First-principles data

Within DFT (LDA), MgC₂ (P4₂/mnm, #136) (under biaxial strain of +1.6% in the (001) plane, other dimensions fixed) is found to have a median energy of the optical transitions of 6.386 eV, an energy relative to the unstrained cell of 4.946 meV/atom and a mean in-plane stress, positive in tension of 3.994 GPa.

NaScTe₂ (R-3m, #166) was studied in DFT (r2SCAN), where its median energy of the optical transitions equals 3.904 eV.

Within HSE06+BSE, InAl₅P₂As₄ (P3m1, #156) is found to have a median energy of the optical transitions of 4.439 eV.

CsRbK₂Cl₄ (P2/m, #10) was studied in DFT (r2SCAN), where its median energy of the optical transitions equals 11.18 eV.

HgWF6 (R-3) was studied in DFT (PBEsol), where its median energy of the optical transitions equals 6.051 eV.

Zn₃CrO₆ (R3, #146) was studied in DFT (PBEsol), where its median energy of the optical transitions equals 2.582 eV.

Within hybrid DFT (HSE06), 18R-ZnS is found to have a median energy of the optical transitions of 7.653 eV.

Within rMGGAC, CsKO₈BrCl (R3m, #160) is found to have a median energy of the optical transitions of 13.14 eV.

KRbCu₂C₄ (P4/mmm, #123) was studied in DFT (r2SCAN), where its median energy of the optical transitions equals 4.365 eV.

Within TASK, La₂AlInO₆ (R-3, #148) (keeping the La₂ScAlO₆ lattice) is found to have a median energy of the optical transitions of 10.40 eV.

Within MVS, CO2 (P42/mnm) (at 8 GPa) is found to have a median energy of the optical transitions of 10.74 eV.

Within TASK, cinnabar-type HgSe (P3221) is found to have a median energy of the optical transitions of 4.370 eV.

Sr₂HfPtO₆ (Fm-3m, #225) was studied in HSE06+BSE, where its median energy of the optical transitions equals 7.187 eV.

Pb3HgSSe3 (Pm) was studied in DFT (PBEsol), where its median energy of the optical transitions equals 2.954 eV.

Within DFT (r2SCAN), Ag₃TiF₇ (R3m, #160) is found to have a median energy of the optical transitions of 7.774 eV.

Within DFT (r2SCAN), SnTe (P6₃/mmc, #194) (initial structure: wurtzite) is found to have a median energy of the optical transitions of 1.684 eV and an energy relative to the NiAs type structure of 88.86 meV/atom.

Within rev-vdW-DF2, Sn₂Pt₂S₃Se₅ (Pm, #6) (keeping the Ti₂Pt₂S₃Se₅ lattice) is found to have a median energy of the optical transitions of 2.443 eV.

RuCu₂O₂F₄ (C2/m, #12) (keeping the RuAg₂O₂F₄ lattice) was studied in DFT (r2SCAN), where its median energy of the optical transitions equals 1.186 eV.

cubic Mg₂Ge was studied in mTASK, where its median energy of the optical transitions equals 4.404 eV.

Y₂Sc₂InN₅ (Immm, #71) was studied in DFT (PBEsol), where its median energy of the optical transitions equals 4.248 eV and its energy relative to the Imm2 order equals 4.557 meV/atom.

Within DFT (LDA), Hf₂SnS₄Se₂ (P3m1, #156) is found to have a median energy of the optical transitions of 3.902 eV.

Within DFT (LDA), BaHfSe3 (Amm2) is found to have a median energy of the optical transitions of 2.930 eV.

Within OFR2, Ruddlesden-Popper Ba2ZrO4 (I4/mmm) (+2% uniaxial strain along [001]) is found to have a median energy of the optical transitions of 8.078 eV, an energy relative to the unstrained cell of 3.146 meV/atom and a uniaxial stress, positive in tension of 3.127 GPa.

Within DFT (PBEsol), K₂SrPbSi₂O₇ (P3, #143) (keeping the K₂SrPbGe₂O₇ lattice) is found to have a median energy of the optical transitions of 8.465 eV.